Q: What does PBEsol ΔSCF on r2SCAN+rVV10 geometries give for a surface Ru atom (bonded to H and 9 Ru; level with the adsorbate-free surface's top heavy atom; one of 2 alike) beside reacted SiHMe3 (split into C3H9Si (on Ru) and H (on Ru)) on adsorbate-free Ru(0001) (areal coverage of 0.99 per square nanometer) (remark: its lab check passed, but had no case like this; other products may be lower)?
A: The core-level Ru 3d5/2 binding energy (from the Fermi level, calibrated to one measured line) is 279.71 eV and the core-level Ru 3d5/2 binding-energy shift (relative to the substrate's own line) is -0.29 eV.